First-principles data

| Crystal | Symmetry | System | Functional | Remark | Result | measured |
|---|---|---|---|---|---|---|
| trigonal Mg6Rh2Pd | P-3m1 | - | DFT-r2SCAN | - | a-axis lattice constant 4.530 angstrom; unit-cell edge length c 8.464 angstrom; mass density 5.056 g/cc; average nearest-neighbor distance ⟨dNN⟩ 2.658 angstrom | - |
| tetragonal InBN2 | P-4m2 | at a pressure of 4.5 GPa | DFT-r2SCAN | - | a-axis lattice constant 2.911 angstrom; unit-cell edge length c 4.640 angstrom; mass density 6.487 g/cc; average nearest-neighbor distance ⟨dNN⟩ 1.772 angstrom; distance from boron to the closest atom in its first coordination shell 1.662 angstrom; longest B bond length in the first coordination shell 1.662 angstrom | - |
| trigonal Ga2AlNP2 | P3m1 | (0001) in-plane biaxial strain of +1% | DFT-r2SCAN | - | a-axis lattice constant 3.689 angstrom; unit-cell edge length c 8.862 angstrom; mass density 3.854 g/cc; average nearest-neighbor distance ⟨dNN⟩ 2.143 angstrom; distance from phosphorus to the closest atom in its first coordination shell 2.297 angstrom; longest P bond length in the first coordination shell 2.337 angstrom | - |
| tetragonal Na3TaSe4 | I-42m | - | DFT-r2SCAN | - | a-axis lattice constant 6.458 angstrom; unit-cell edge length c 12.31 angstrom; mass density 3.660 g/cc; average nearest-neighbor distance ⟨dNN⟩ 2.583 angstrom; distance from sodium to the closest atom in its first coordination shell 2.868 angstrom; longest Na bond length in the first coordination shell 2.936 angstrom | - |
| tetragonal Hf2MoAu | P4/mmm | - | DFT-r2SCAN | - | a-axis lattice constant 3.388 angstrom; unit-cell edge length c 6.524 angstrom; mass density 14.41 g/cc; average nearest-neighbor distance ⟨dNN⟩ 2.873 angstrom | - |
| tetragonal potassium niobate | - | +1% uniaxial strain parallel to [001] | DFT-r2SCAN | - | a-axis lattice constant 3.969 angstrom; unit-cell edge length c 4.148 angstrom; mass density 4.575 g/cc; average nearest-neighbor distance ⟨dNN⟩ 2.089 angstrom; distance from niobium to the closest atom in its first coordination shell 1.838 angstrom; longest Nb bond length in the first coordination shell 2.310 angstrom | unstrained KNbO3 (Amm2): density 4630 kg/m³ (single crystal); unstrained KNbO3 (tetragonal, P4mm): a = 3.997, c = 4.063 Å |
| trigonal Sn3Ge2Si3 | P3m1 | at a pressure of 1 GPa | DFT-r2SCAN | - | a-axis lattice constant 4.124 angstrom; unit-cell edge length c 13.88 angstrom; mass density 4.758 g/cc; average nearest-neighbor distance ⟨dNN⟩ 2.499 angstrom; distance from germanium to the closest atom in its first coordination shell 2.416 angstrom; longest Ge bond length in the first coordination shell 2.656 angstrom | - |
| RbKPdBr4 | Pmmm | - | DFT-HSE06 | - | a-axis lattice constant 4.492 angstrom; lattice parameter b 7.500 angstrom; unit-cell edge length c 7.724 angstrom; mass density 3.514 g/cc; average nearest-neighbor distance ⟨dNN⟩ 2.754 angstrom; mean Br NN distance 2.450 angstrom | - |
| wurtzite magnesium selenide | P63mc | - | DFT-r2SCAN | - | a-axis lattice constant 4.216 angstrom; unit-cell edge length c 6.805 angstrom; mass density 3.274 g/cc; average nearest-neighbor distance ⟨dNN⟩ 2.570 angstrom; average distance from Se to its 4 nearest neighbors 2.572 angstrom | a = 4.145, c = 6.723 Å (hexagonal); MgSe (cubic): density 4.2 g/cm³ |
| cubic Ca6HfS8 | Fm-3m | - | DFT-r2SCAN | - | a-axis lattice constant 11.30 angstrom; mass density 3.111 g/cc; average nearest-neighbor distance ⟨dNN⟩ 2.710 angstrom; average distance from S to its 5 nearest neighbors 2.794 angstrom | - |
| rhombohedral InGa5BAs7 | R3m | -3% uniaxial strain parallel to [0001] | DFT-r2SCAN | - | a-axis lattice constant 3.996 angstrom; unit-cell edge length c 66.45 angstrom; mass density 5.413 g/cc; average nearest-neighbor distance ⟨dNN⟩ 2.360 angstrom; distance from gallium to the closest atom in its first coordination shell 2.391 angstrom; longest Ga bond length in the first coordination shell 2.436 angstrom | - |
| Ge2STe3 | Cm | +1.6% biaxial strain in the (001) plane | r2SCAN+D3(BJ) | doubtful: a label or description may not fit the structure that was computed | a-axis lattice constant 11.70 angstrom; unit-cell edge length c 6.674 angstrom; mass density 4.466 g/cc; average nearest-neighbor distance ⟨dNN⟩ 2.429 angstrom; distance from germanium to the closest atom in its first coordination shell 2.262 angstrom; longest Ge bond length in the first coordination shell 2.262 angstrom | - |
| tetragonal MgHf4Zn | P4/mmm | - | DFT-PBEsol | - | a-axis lattice constant 3.142 angstrom; unit-cell edge length c 12.46 angstrom; mass density 10.85 g/cc; average nearest-neighbor distance ⟨dNN⟩ 2.966 angstrom; average distance from Hf to its 12 nearest neighbors 3.077 angstrom | - |
| monoclinic FeNi2Te4 | C2/m | at a pressure of 7.5 GPa | DFT-r2SCAN | - | a-axis lattice constant 12.12 angstrom; lattice parameter b 3.826 angstrom; unit-cell edge length c 6.505 angstrom; mass density 8.742 g/cc; average nearest-neighbor distance ⟨dNN⟩ 2.518 angstrom; distance from tellurium to the closest atom in its first coordination shell 2.508 angstrom | - |
| wolframite-type nickel molybdate | - | -1.2% uniaxial strain parallel to [100] | DFT-HSE06 | not the ground state | a-axis lattice constant 4.549 angstrom; lattice parameter b 5.716 angstrom; unit-cell edge length c 4.862 angstrom; mass density 5.745 g/cc; average nearest-neighbor distance ⟨dNN⟩ 1.846 angstrom; distance from oxygen to the closest atom in its first coordination shell 1.769 angstrom | - |
| rhombohedral In3GaSe2S2 | R3m | - | r2SCAN+D3(BJ) | - | a-axis lattice constant 3.875 angstrom; unit-cell edge length c 49.20 angstrom; mass density 4.953 g/cc; average nearest-neighbor distance ⟨dNN⟩ 2.537 angstrom; distance from sulfur to the closest atom in its first coordination shell 2.523 angstrom; longest S bond length in the first coordination shell 2.525 angstrom | - |